First-principles data

amorphous InGaZnO4 of low density (4.75 g/cm³), O atom (bonded to 2 In and 1 Ga; 2.40 Å from the defect) at interstitial H (charge -1; as H on metal; nearest metals Ga at 1.5 Å, In at 3.0 Å, Ga at 3.2 Å, Ga at 3.4 Å and Ga at 3.5 Å)
functional: r2SCAN
remark: not checked against measurements; a learned potential made the glass; usually not the lowest form at this charge; without the cell's charged background, about 0.2 eV higher per unit of positive charge; with the core hole its sign may differ
initial-state O 1s binding energy relative to the average for oxygen in the defect-free film: -0.73 eV
initial-state O 1s core-level shift (CLS) from the same atom's binding energy in the pristine structure: -0.08 eV